| formula | space group | functional | remark | excess enthalpy over a mechanical mixture of C2/m In2Si2O7 and C2/m Al2Si2O7 [meV/atom] |
|---|---|---|---|---|
| AlInSi2O7 | C2 | LDA | doubtful: it includes the strain energy of another functional's geometry | -6.133 |